La2CuSi3 in P-6m2, Ba_La defect, site fraction 1/8 by DFT (PBEsol) → substitutional energy 1.6 eV
Ti2Ga in P63/mmc, (10-10) facet, 15.5 Å slab by DFT (PBEsol) → specific surface energy 2.3 J/m^2
WGeSi in I4mm, neutral Ge-on-W antisite, 27-atom cell, from the pure elements by PET-OMat-S (machine-learned potential) → formation energy E_f 3.7 eV
CdHgZnTe3 in P1 by Stillinger-Weber (force field) → arithmetic mean of the Voigt and Reuss shear moduli 18.06 GPa, isotropic Young's modulus in the Voigt–Reuss–Hill (VRH) scheme 47.89 GPa, highest Gamma-point phonon wavenumber of the calculated cell 260.1 cm^-1, ΔH_mix relative to Cd2ZnTe3 (Cc) and Hg2ZnTe3 (Cc) -0.041 meV/atom, ν (Hill average) 0.326, longitudinal wave speed cL in a polycrystal 3.253 km s⁻¹
RuAs in Pnma, (001) surface, 12.7 Å film by DFT (PBEsol) → electronic density of states near the Fermi level (within about 0.2 eV) 0.676 states/eV per atom
Hf5N5O2 in C2/m, V_O (q = 0) defect, 36-site supercell by r2SCAN meta-GGA → electronic density of states near the Fermi level (within about 0.4 eV) 0.122 states/eV per atom
Mn2NiAuSb2 in R3m, (11-20) facet, 8.6 Å slab by DFT (PBEsol) → electronic density of states near the Fermi level (within about 0.2 eV) 0.435 states/eV per atom, spin polarization ratio near the Fermi energy 11.25 %
Ni2In3 in P-3m1, (0001) facet, 15.9 Å slab by WC → electronic density of states near the Fermi level (within about 0.2 eV) 0.364 states/eV per atom
Ge5Si in P3m1 by r²SCAN+rVV10 (remark: doubtful: it includes the strain energy of another functional's geometry) → formation enthalpy 0.0 eV per atom
ordered SrAl1.5In0.5S4 in Pm by PET-OMat-S+D3(BJ) (machine-learned potential) → bulk modulus B0 40 GPa
ordered InTe0.5Se0.375S0.125, sheet by PET-OMat-S (machine-learned potential) (remark: doubtful: the cell and its end members may not have kept one structure) → mixing enthalpy ΔH_mix with respect to In2TeSe and In2TeS in the same 2D structure -0.447 meV/atom
HfWCGe in R3m, O substituting for C, 1 in 7 by DFT (PBE) (remark: doubtful: it includes the strain energy of another functional's geometry) → substitutional energy -1.1 eV
ordered W0.5Mo0.5S1.5Te0.5 in P3m1, Bi_S defect (site 6 of 6), 5.56% Bi doping by PBE+D3(BJ) (remark: doubtful) → net spin magnetic moment per cell 0.162 Bohr magnetons, largest on-site spin moment 0.025 Bohr magnetons
V2Cl in C222, (001) facet, 23.0 Å slab by DFT (PBE) → electronic density of states near the Fermi level (within about 0.2 eV) 1.364 states/eV per atom
CaNiGeH in P4/nmm, Ga_Ge defect, 25% Ga doping by DFT (PBE) → electronic density of states near the Fermi level (within about 0.4 eV) 0.377 states/eV per atom
zinc-blende boron monophosphide, (110) facet, 16.0 Å slab by DFT (PBEsol) → CBM depth below vacuum 5.2 eV
SnGe2Te3 in Cm by DFT (PBE) → formation enthalpy -0.1 eV per atom
matlockite-type SrFBr in P4/nmm, (100) surface, 10.5 Å film by DFT (PBEsol) → CBM depth below vacuum 1.6 eV
Te2GeO6 in P21/c, (010) facet, 6.9 Å slab by DFT (PBEsol) → specific surface energy 0.5 J/m^2
TiNbO4 in Cmmm by r2SCAN meta-GGA → V/N 11 A^3/atom
Ru3Rh2NiAl6 in C2/m by DFT (PBE) → electronic density of states near the Fermi level (within about 0.4 eV) 0.256 states/eV per atom
elemental rhodium in Fm-3m, (111) facet, 8.7 Å slab by r2SCAN meta-GGA (remark: doubtful: it includes the strain energy of another functional's geometry) → specific surface energy 2.2 J/m^2
HfSnPt2S8 in C2/m by DFT-LDA (remark: doubtful: it includes the strain energy of another functional's geometry) → ΔH_mix relative to HfPtS4 (P2/m) and SnPtS4 (P2/m) 27.77 meV/atom
ordered Mg0.25Cd0.75I2, sheet by PBE+D4 (remark: doubtful: it includes the strain energy of another functional's geometry) → formation enthalpy -1.0 eV per atom